Simulation summary

r2SCAN+rVV10 predicts that ZrO₂ with the monoclinic P21/c structure and 9.38% cationic substitution by Ti (relaxed lattice parameters and positions (zero stress), one Zr₂₉Ti₃O₆₄ SQS, no configurational averaging) has an average Bader charge of Ti of 2.35 e, an average Bader charge of Zr of 2.68 e and an average Bader charge of O of -1.33 e. r²SCAN gives an interstitial Rh atom in fluorinated silicate glass (SiOF) containing 7% F (q = +3, E_F = E_g/2 above the VBM, average of the lowest-energy sites of all cells) (remark: not checked against measurements; the glass is a bond-switching model) a solution energy referenced to bulk Rh of 11.33 eV and a solution energy referenced to the isolated Rh atom of 5.92 eV. harmonic transition-state theory on rev-vdW-DF2 gives SiI(CH₃)₃* → Si(CH₃)₃* + I* on Mo(110) (remark: this method missed its lab check on barriers) a log10 k_fwd (s⁻¹) at 200 °C of 10.7, a log10 k_fwd (s⁻¹) at 300 °C of 11.0, a log10 k_fwd (s⁻¹) at 400 °C of 11.2, a lg(k_rev/s⁻¹) at 300 °C, site-normalised, unit coverages of -3.9 and a log₁₀ of the surface reaction probability per collision from the gas phase at 300 °C of 0.0. r2SCAN+rVV10 gives the band of the bend of SiH bonded to three Si (4 modes per cell) at the reacting site before the step SiH2Cl2(g) → SiH2Cl* + Cl* (at two bonded surface atoms (bare Si and bare Si)) on (110)-oriented silicon with hydrogen surface termination outside the reaction site (1.3 nm² surface cell) an intensity-weighted centroid of the harmonic frequencies of 631 1/cm and a ν̃_harm with H replaced by ²H of 471 1/cm.